* (110)-oriented TiHg surface (P4/mmm, tetragonal), 12.7 Å film: DFT-PBEsol (remark: doubtful) workfunction 4.2 eV
* NbMoS2Se2 (Cm, monoclinic), sheet, 2 layers: r²SCAN+D3(BJ)-ATM (remark: doubtful) workfunction 5.7 eV
* Mg2CuAl, (0001) film, about 13 Å thick (on the ordered crystal's own axes), with Ca for the outermost Mg: DFT (LDA) workfunction 2.2 eV
* AuAgIn (I4mm), (110) surface, 11.2 Å film: DFT-r2SCAN (remark: doubtful) workfunction 4.4 eV
* Ti2PSe2 (R-3m, rhombohedral), sheet, 1 layer: r²SCAN+rVV10 workfunction 5.4 eV
* ErAg2In (Fm-3m), (110) surface, 7.3 Å film: DFT-PBEsol workfunction 3.6 eV
* (11-20)-oriented CaPtGa surface (P-6m2, hexagonal), 8.6 Å film: r²SCAN+SOC workfunction 3.7 eV
* (100)-oriented U2Ni2Sn surface (P4/mbm, tetragonal), 13.3 Å film: DFT-PBEsol workfunction 3.5 eV
* (010)-oriented Y2Ni2Sn surface (Immm, orthorhombic), 11.1 Å film: DFT-r2SCAN workfunction 3.8 eV
* Ta7Cr6 (R-3m), (10-11) surface, 4.2 Å film: DFT-r2SCAN workfunction 3.9 eV
* (100)-oriented Fe5Ir surface (Cmmm, orthorhombic), 6.1 Å film: DFT-HSE06 workfunction 4.7 eV
* (101)-oriented CaLaCo4P4 surface (P4/mmm, tetragonal), 3.5 Å film: DFT-PBEsol workfunction 4.7 eV
* (001)-oriented Ti3Nb2C4 surface (C2/m, monoclinic), 19.6 Å film: DFT (LDA) workfunction 3.2 eV
* (10-10)-oriented HfTaGaC surface (P-3m1, trigonal), 13.7 Å film: DFT-HSE06 workfunction 4.0 eV
* (110)-oriented Hf3TaMn4 surface (P4/mmm, tetragonal), 4.4 Å film: DFT-PBEsol workfunction 4.2 eV
* (10-11)-oriented Pd2AuBi4 surface (R-3m, rhombohedral), 3.9 Å film: r²SCAN+SOC (remark: doubtful) workfunction 4.3 eV
* (100)-oriented Ru3PtNi2 surface (Pmma, orthorhombic), 7.4 Å film: SOGGA workfunction 5.1 eV
* (11-20)-oriented Zr2NiAsP surface (P6_3/mmc, hexagonal), 5.7 Å film: r²SCAN+rVV10 workfunction 4.2 eV
* AgZn4 (I4/mmm), (101) surface, 8.2 Å film: DFT-PBEsol workfunction 4.4 eV
* (100)-oriented Zn2Ga2Al3 surface (C2/m, monoclinic), 22.8 Å film: r²SCAN+SOC workfunction 4.3 eV
* Ge4S6TeSe, sheet: DFT-PBEsol (remark: doubtful) workfunction 5.3 eV
* NbMo5 (C2/m), (010) surface, 8.9 Å film: BEEF-vdW workfunction 4.7 eV
* (100)-oriented AgSbSe3 surface (C2/m, monoclinic), 20.4 Å film: MS1 workfunction 5.2 eV
* Ta4Co5, (100) film, about 12 Å thick ({110} on the underlying cubic axes), with Ni for the outermost Co: DFT-PBEsol workfunction 4.3 eV